Calculations on C11H10O2 (P-1, No. 2) with r2SCAN+rVV10 yield a conduction-band effective mass of 11.00 m_e.
With r2SCAN+rVV10, we obtain for GaCr2Te4 (Fd-3m) a principal component of the electric field gradient at the gallium site of 0.00 ×10²¹ V/m², a principal component of the electric field gradient at the chromium site of -0.78 ×10²¹ V/m², a chromium electric field gradient (EFG) asymmetry parameter of 0.00, a modulus of the chromium nuclear quadrupole coupling e²Qq/h of 2.82 MHz, a highest Cr NQR frequency of 1.41 MHz and a principal component of the electric field gradient at the tellurium site of 27.0 ×10²¹ V/m².
Calculations on K3LuB24 (Amm2, No. 38) with r2SCAN meta-GGA yield an ε1 at 633 nm of 5.0 and an imaginary part of the relative permittivity at 633 nm of 1.2.
With r2SCAN meta-GGA, we obtain for FeCo3 (Imma, No. 74) a lightness in the CIE L*a*b* color space of 77, a CIELAB red-green coordinate a* of -1, a b* of -1 and a CIELAB chroma C* of 1.
Calculations on Cu2AgZn2Ga2 (C2/m) with r2SCAN meta-GGA yield a Cu 3d projected DOS at the Fermi level (states/eV per Cu atom) of 0.074, an Ag 4d projected DOS at the Fermi level (states/eV per Ag atom) of 0.067, a Zn 3d projected DOS at the Fermi level (states/eV per Zn atom) of 0.008, a Ga 4s projected DOS at the Fermi level (states/eV per Ga atom) of 0.11 and a Ga 4p projected DOS at the Fermi level (states/eV per Ga atom) of 0.33.
With r2SCAN meta-GGA, we obtain for Ca2Ru5B4 (Fmmm) a maximum spin moment within an atomic sphere of 0.72 μB.
Calculations on NbVCP (P63mc, No. 186) with r2SCAN meta-GGA yield a reflectance (λ = 450 nm) of 48 %, a reflectance (λ = 550 nm) of 50 %, a reflectance (λ = 633 nm) of 53 % and a reflectance (λ = 650 nm) of 54 %.
Calculations on CuIr5S8 (F-43m) with HSE06 hybrid DFT yield a computed band gap Eg of 0.0 eV.
With r2SCAN+rVV10, we obtain for ordered Y3SbTe1.5Se0.5 (C2/m, No. 12) a volume per atom of 28 Å³ per atom.
Calculations on V6Ga2Al (P-1, No. 2) with r2SCAN meta-GGA yield a ħω_p (intraband, unscreened) of 2.97 eV, a minimum unscreened ħω_p over polarizations of 2.49 eV, an energy of the lowest-lying plasmon of 18.94 eV, an absorptance averaged over the solar spectrum in the opaque limit of 41 %, a T_vis of a 10 nm film of 19 % and a spectral width of the hyperbolic regime of 0.00 eV.
Calculations on TlPb4Sb3O13 (R3m, No. 160) with r2SCAN meta-GGA yield a mean Bader effective charge QB of Tl of 1.70 e, a mean Bader effective charge QB of Pb of 1.39 e, a mean Bader effective charge QB of Sb of 3.09 e and a mean Bader effective charge QB of O of -1.27 e.
Calculations on the 121Sb nuclear gamma resonance (NGR) spectrum of Li4Y3SbS8 (R-3m, No. 166) with r2SCAN meta-GGA yield a chemical isomer shift of antimony with respect to InSb of -9.04 mm/s, a Sb quadrupole interaction eQV_zz of 0.49 mm/s, a principal component of the electric field gradient at the antimony site of -1.13 ×10²¹ V/m² and an antimony electric field gradient (EFG) asymmetry parameter of 0.00.
Calculations on Nb2MoRh9 (P4/mmm, No. 123) with r2SCAN meta-GGA yield a shear modulus G of 161 GPa, an elastic modulus of 405 GPa, a Poisson ratio of 0.26, a mass per unit volume of 11.7 g cm⁻³, a bulk modulus −V(∂P/∂V) of 280 GPa and a universal anisotropy index A^U of 0.27.
Calculations on Ni5Zn2Sn (I4/mmm, No. 139) with r2SCAN meta-GGA yield a B0 of 178 GPa.
Calculations on Rh2Pd3Pt2 (C2/m, No. 12) with r2SCAN meta-GGA yield a magnitude of ms(Rh) with SOC of 1.13 μB, a magnitude of ms(Pd) with SOC of 0.40 μB, a magnitude of ms(Pt) with SOC of 0.44 μB and a total spin magnetic moment with spin-orbit coupling of 4.20 μB per formula unit.
Calculations on the 155Gd nuclear gamma resonance (NGR) spectrum of Gd2Co12P7 (P-6, No. 174) with r2SCAN meta-GGA yield a ⟨δ⟩ relative to the SmPd3 source of 0.52 mm/s.